Calculated properties

## rhombohedral SnZnSSe (R3m)
HSE06@PBE results
calculated smallest direct gap: 1.654 eV